Task: estimate the r²SCAN+rVV10 result for wurtzite-type ZnO with cadmium substituted on 33.3% of the cation sites (0 GPa, Zn₃₂Cd₁₆O₄₈ quasirandom supercell, single configuration).
Answer: volume per cation site 25.97 Å³, c/a ratio 1.596 and mean internal parameter u 0.3826

Task: estimate the r²SCAN+rVV10 result for La/Ta co-substituted Pca2₁ Hf₀.₅Zr₀.₅O₂ (La on 12.5% of cation sites, Ta on 12.5% of cation sites) (fully relaxed, one Hf₁₂Zr₁₂La₄Ta₄O₆₄ SQS, lowest unconstrained polarization switching pathway found for 32 f.u.) (remark: the polar phase is strongly distorted).
Answer: volume per cation site (at the transition state) 35.02 Å³ and computed band gap (at the transition state) 4.19 eV

Task: estimate the r²SCAN+rVV10 result for wurtzite GaN with Zn on 33.3% of the cation sites and Nb on 16.7% of the cation sites (stress-free, one quasi-random Ga24Zn16Nb8N48 cell, uniform polarization reversal through the layered hexagonal structure).
Answer: volume per cation site (at the transition state) 23.17 Å³, c/a ratio (at the transition state) 1.391 and computed band gap (at the transition state) 1.57 eV

Q: What does r²SCAN+rVV10 give for Gd-doped polar orthorhombic Hf₀.₅Zr₀.₅O₂ (Pca2₁) with Gd on 6.25% of cation sites and charge-compensating vacancies on 1.56% of O sites ((111) film, -1% biaxial strain, Hf₁₅Zr₁₅Gd₂O₆₃ SQS cell, homogeneous polarization switching via Pbcm with O crossing the cation planes) (remark: 4f levels left out)?
A: The volume per cation site (at the transition state) is 33.05 Å³ and the computed band gap (at the transition state) is 3.88 eV.

Task: estimate the r²SCAN+rVV10 result for Sr-doped polar orthorhombic HfO₂ (Pca2₁) with Sr on 3.12% of cation sites and charge-compensating vacancies on 1.56% of O sites ((111) layer under equibiaxial strain of -2%, one Hf₃₁SrO₆₃ special quasi-random cell, domain-wall-free polarization reversal through the tetragonal phase) (remark: the tetragonal structure is distorted).
Answer: volume per cation site (at the transition state) 33.34 Å³ and computed band gap (at the transition state) 4.48 eV

Q: What does r²SCAN+rVV10 give for the polar Pca2₁ phase of HfO₂ with 6.25 cat.% Y and compensating vacancies on 1.56% of O sites, the Y filling adjacent cation planes perpendicular to b in turn (Hf₃₀Y₂O₆₃ cell, zero applied stress, homogeneous P reversal with polar → spacer and spacer → polar layer transformation) (remark: another path to the same state is lower)?
A: The volume per cation site (at the transition state) is 35.64 Å³ and the computed band gap (at the transition state) is 3.94 eV.

Q: What does r²SCAN+rVV10 give for Ga-doped polar orthorhombic Hf₀.₅Zr₀.₅O₂ (Pca2₁) with Ga on 6.25% of cation sites and charge-compensating vacancies on 1.56% of O sites (polar-phase (111) in-plane lattice, ε∥ = 0%, this phase in its lowest-energy epitaxial orientation, single quasirandom Hf₁₅Zr₁₅Ga₂O₆₃ supercell)?
A: The volume per cation site is 33.32 Å³ and the mean in-plane stress (positive if tensile) is -0.2 GPa.

Task: estimate the r²SCAN+rVV10 result for Ga-doped polar orthorhombic HfO₂ (Pca2₁) with Ga on 18.8% of cation sites and charge-compensating vacancies on 4.69% of O sites (zero stress, single Hf₂₆Ga₆O₆₁ SQS, homogeneous polarization switching via Pbcm, O ions crossing the cation planes).
Answer: volume per cation site (at the transition state) 31.61 Å³ and computed band gap (at the transition state) 3.80 eV

Task: estimate the r²SCAN+rVV10 result for planar-constrained hexagonal h-AlN with 25% of the cations replaced by Mg and 25% by Zr (0 GPa, Al₂₄Mg₁₂Zr₁₂N₄₈ quasirandom supercell, single configuration).
Answer: volume per cation site 22.98 Å³ and c/a ratio 1.249

Task: estimate the r²SCAN+rVV10 result for Be-Ge co-doped wurtzite AlN with 12.5% Be and 12.5% Ge on the cation sites (0 GPa, Al₃₆Be₆Ge₆N₄₈ quasirandom supercell, single configuration).
Answer: volume per cation site 20.26 Å³, c/a ratio 1.607 and mean internal parameter u 0.3808

Q: What does r²SCAN+rVV10 give for Mg-doped, O-deficient tetragonal ZrO₂ (P42/nmc) with Mg on 3.12% of cation sites and compensating vacancies on 1.56% of O sites (polar-phase (111) in-plane lattice, ε∥ = +1%, this phase in its lowest-energy epitaxial orientation, single quasirandom Zr₃₁MgO₆₃ supercell)?
A: The volume per cation site is 33.85 Å³ and the mean in-plane stress (positive if tensile) is 2.4 GPa.

Q: What does r²SCAN+rVV10 give for wurtzite-type AlN with boron substituted on 8.33% of the cation sites ((0001)-oriented film at 0% epitaxial strain, biaxial, one Al₄₄B₄N₄₈ special quasirandom structure, uniform switching through the hexagonal layered (h-BN-type) phase)?
A: The volume per cation site (at the transition state) is 18.54 Å³, the c/a ratio (at the transition state) is 1.492 and the computed band gap (at the transition state) is 4.18 eV.

Task: estimate the r²SCAN+rVV10 result for HfO₂ (Pca2₁) doped with Ce at 25% of the cation sublattice (fully relaxed, one Hf₂₄Ce₈O₆₄ SQS, lowest unconstrained polarization switching pathway found for 32 f.u.).
Answer: volume per cation site (at the transition state) 35.03 Å³ and computed band gap (at the transition state) 2.30 eV

Task: estimate the r²SCAN+rVV10 result for wurtzite-type ZnO with magnesium substituted on 66.7% of the cation sites ((0001) thin film under +2% biaxial strain, one quasirandom Mg₃₂Zn₁₆O₄₈ supercell).
Answer: volume per cation site 23.61 Å³, c/a ratio 1.487, mean internal parameter u 0.4036 and mean in-plane stress (positive if tensile) 2.9 GPa

Task: estimate the r²SCAN+rVV10 result for Ca-doped polar orthorhombic ZrO₂ (Pca2₁) with Ca on 6.25% of cation sites and charge-compensating vacancies on 3.12% of O sites (0 GPa, Zr₃₀Ca₂O₆₂ quasirandom supercell, single configuration) (remark: the polar phase is strongly distorted).
Answer: volume per cation site 34.11 Å³ and mean polar displacement of the anions from their fluorite sites 0.177 Å

Q: What does r²SCAN+rVV10 give for antipolar orthorhombic ZrO₂ (Pbca) with 6.25 cat.% Al, 6.25 cat.% Gd and charge-compensating oxygen vacancies (3.12% of O sites) (0 GPa, Zr₂₈Al₂Gd₂O₆₂ quasirandom supercell, single configuration)?
A: The volume per cation site is 33.64 Å³.